With PBEsol, we obtain for the (110) surface of Co3Ni2Si5 (space group P4/mmm) (5.9 Å film) a mean density of states in a window of roughly ±0.2 eV centred on E_F of 0.486 states/eV per atom.